DFT results

formula & space group & case & method & result \\
\hline
InGaSTe & P-3m1 & -1% biaxial strain in the (0001) plane & PET-MAD-S 1.6+D3(BJ) (machine-learned potential) & lowest optical-branch frequency at the BZ center (negative for an imaginary mode) 20.82 cm^-1 \\
Cs2Au6Se3S & Cm, no. 8 & - & r2SCAN & lowest optical-branch frequency at the BZ center (negative for an imaginary mode) 15.97 cm^-1 \\
Pb3HgS4 & P4/mmm, no. 123 & - & PBEsol & lowest optical-branch frequency at the BZ center (negative for an imaginary mode) -29.94 cm^-1 \\
Cs2Sr2PBi & P4mm, no. 99 & +1.5% biaxial strain parallel to (100) & r2SCAN & lowest optical-branch frequency at the BZ center (negative for an imaginary mode) 22.01 cm^-1 \\
Ge2Se3 & R-3m, no. 166 & - & rVV10 & lowest optical-branch frequency at the BZ center (negative for an imaginary mode) 33.58 cm^-1 \\
wurtzite zinc telluride & P63mc, no. 186 & +2% biaxial strain parallel to (11-20) & PBEsol+D3(BJ) & lowest optical-branch frequency at the BZ center (negative for an imaginary mode) 30.89 cm^-1 \\
SrPtTeO6 & P312, no. 149 & -1.5% biaxial strain parallel to (0001) & r2SCAN+D3(BJ) & lowest optical-branch frequency at the BZ center (negative for an imaginary mode) 129.9 cm^-1; mean clamped-ion dielectric constant 3.993; n_avg (long-wavelength limit, mean over directions) 1.998; double refraction (ne − no) -0.357 \\
CoBiSe & Pmn21, no. 31 & - & r2SCAN & lowest optical-branch frequency at the BZ center (negative for an imaginary mode) 85.86 cm^-1 \\
Cu2SiSeS3 & P1, no. 1 & - & PET-OMAD-S (machine-learned potential) & lowest optical-branch frequency at the BZ center (negative for an imaginary mode) 71.61 cm^-1 \\
cupric oxide & P42/mmc, no. 131 & +1.5% biaxial strain parallel to (100) & HSE06 & lowest optical-branch frequency at the BZ center (negative for an imaginary mode) 169.3 cm^-1 \\
Na2CaHfTe4 & P2/m, no. 10 & pressure: 6 GPa & PET-MAD-S 1.6 (machine-learned potential) & lowest optical-branch frequency at the BZ center (negative for an imaginary mode) 44.73 cm^-1 \\
ScV3B8 & P6/mmm, no. 191 & - & PBEsol & lowest optical-branch frequency at the BZ center (negative for an imaginary mode) 175.5 cm^-1; 300 K lattice-scattering resistivity in the basal plane 10.08 uOhm cm; ρc (phonon-limited, 300 K) 16.59 uOhm cm; electron-phonon coupling strength λ 0.240; electron mean free path at room temperature 12.11 nm \\